{"compound": "HfZrBi2S2", "space_group": "Imm2, No. 44", "method": "DFT-r2SCAN", "calculated density [g/cm^3]": 8.789, "nearest-neighbor distance averaged over all atoms [Å]": 2.661, "a-axis lattice constant [Å]": 3.751, "lattice constant b [Å]": 5.828, "unit-cell edge length c [Å]": 12.99, "mean distance d_avg of the 6 nearest atoms from the Bi site [Å]": 3.034}
{"compound": "Ca6Mg2CuAg3", "space_group": "I4mm, No. 107", "method": "DFT-r2SCAN", "calculated density [g/cm^3]": 3.512, "nearest-neighbor distance averaged over all atoms [Å]": 3.203, "a-axis lattice constant [Å]": 5.150, "unit-cell edge length c [Å]": 24.11, "average nearest-neighbor distance around Ag (CN = 8) [Å]": 3.169, "average nearest-neighbor distance around Cu (CN = 8) [Å]": 3.141}
{"compound": "La2MgO2", "space_group": "I4/mmm", "method": "DFT-r2SCAN", "calculated density [g/cm^3]": 4.535, "nearest-neighbor distance averaged over all atoms [Å]": 2.667, "a-axis lattice constant [Å]": 4.192, "unit-cell edge length c [Å]": 13.92, "mean distance d_avg of the 22 nearest atoms from the Mg site [Å]": 4.032}
{"compound": "LiIn3Mn4Sn4", "space_group": "I4mm, No. 107", "method": "DFT-r2SCAN", "calculated density [g/cm^3]": 6.682, "nearest-neighbor distance averaged over all atoms [Å]": 2.832, "a-axis lattice constant [Å]": 6.309, "unit-cell edge length c [Å]": 13.06, "average nearest-neighbor distance around In (CN = 9) [Å]": 3.035, "average nearest-neighbor distance around Li (CN = 9) [Å]": 3.035}